Mg3Rh2Ir (No. 65) by AM05 -> average volume per atom 15 A^3/atom
Sc4PSe3 (No. 221), +2% (111) biaxial strain, out-of-plane dimension fixed by HSE03 -> minimum optical phonon frequency ω_min at the Γ point (imaginary modes negative) 77.81 cm-1
ZrZnNi4 (No. 216), under an applied pressure of 2.5 GPa by r2SCAN -> average volume per atom 12 A^3/atom
Sc3Se2S2 (No. 12) by MACE-MPA-0 (machine-learned potential) -> minimum optical phonon frequency ω_min at the Γ point (imaginary modes negative) 84.71 cm-1
Au2HgCl3I (No. 1) by PBEsol (remark: doubtful: it relaxed to a cell whose proportions differ from the given one's by over 8%) -> minimum optical phonon frequency ω_min at the Γ point (imaginary modes negative) 20.98 cm-1, mean clamped-ion dielectric constant 5.378, direction-averaged n(0) 2.319
KLiO (No. 139) by r2SCAN (remark: without LO-TO splitting) -> top zone-centre optical mode 787 cm-1
HgZnSSe (R3m), -0.5% biaxial strain in the (0001) plane by PBEsol (remark: without LO-TO splitting) -> top zone-centre optical mode 294 cm-1
Ti2Ge3C5 (R3m) by PBEsol (remark: doubtful) -> conduction-band effective mass 0.94 mₑ